Formula  Case  Functional  Remark  Result
free-standing β-Ga$_{2}$O$_{3}$ (001) slab (C2/m phase) with 3 cation layers  pristine surface, indexed using lattice parameters 12.2, 3.0 and 5.8 Å  r²SCAN+rVV10  not checked against measurements; it may have no barrier to the lower form; only metastable  size of the in-plane polar shift between the cation and anion sublattices in the middle of the film 0.021 Å
a free-standing (010) film of 4 cation layers cut from polar orthorhombic (Pca21) HfO2  polar axis c, with 2 × (O replaced by 2 F) on each face per 26 Å² cell  r²SCAN+rVV10  not checked against measurements; it may have no barrier to the lower form; only metastable  absolute out-of-plane polar displacement of the cations with respect to the anions at mid-film 0.026 Å